Compound & Symmetry & Case & Theory & Remark & Result \\
\hline
Ca$_5$Al$_4$ & No. 12 & neutral aluminum vacancy (next to 2 Al), periodic cell with 36 atoms & PBEsol & - & density of states within about 0.4 eV of the Fermi energy 0.738 states/eV per atom \\
BiAlO3 & Pnma & (100) surface, 5.4 Å film & PBEsol & - & ionization potential (IP) 5.29 eV \\
hexagonal perovskite Ba$_5$Nb$_4$O$_{15}$ & - & rhenium dopant on a niobium site (6-fold site), substituted fraction x = 1/4 & HSE06 & doubtful: it includes the strain energy of another functional's geometry & energy of substitution 5.84 eV \\
A15 Ti3Ir & Pm-3n & Bi substituting for Ti, 1 in 24 & PET-OMat-S (machine-learned potential) & - & energy of substitution 1.37 eV \\
MnCo$_5$Zn$_2$(100) slab & No. 139 & d$_{slab}$ = 6.0 Å & HSE06 & - & density of states within about 0.2 eV of the Fermi energy 0.256 states/eV per atom; spin polarisation in the vicinity of the Fermi level 18.44 %; max. atomic spin moment m$_s$ 3.929 μ_B \\
CaZrIr$_2$ & No. 123 & - & PBEsol & - & density of states within about 0.2 eV of the Fermi energy 0.321 states/eV per atom; avg. Fermi velocity v$_F$ 7.360 10⁵ m/s \\
RbIrPoO6 & P312 & - & HSE06 & - & E$_{form}$ -0.79 eV per atom \\
ScInZnSe3 & P21/m & (010) surface, 7.8 Å film & TPSS & - & calculated lowest direct band-gap energy E$_{dir}$ 1.446 eV \\
Zr$_3$Mn$_2$Zn(101) slab & No. 123 & d$_{slab}$ = 6.0 Å & PBEsol & - & mean distance to the closest neighbouring atom 2.652 angstrom; film thickness t from the outermost nuclear positions 4.998 angstrom; minimum interatomic distance 2.537 angstrom \\
Mg5ZnSc3As6 & R3 & - & PBEsol & - & calculated VBM–CBM gap 0.00 eV \\
FrLiZnPo$_2$(100) slab & No. 119 & d$_{slab}$ = 9.1 Å & PBEsol & - & ionization potential (IP) 4.13 eV \\
cubic RuScK$_{2}$O$_{6}$ & Fm-3m, #225 & La at the Sc position, 1-in-4 replacement & PBEsol & - & density of states within about 0.4 eV of the Fermi energy 0.412 states/eV per atom \\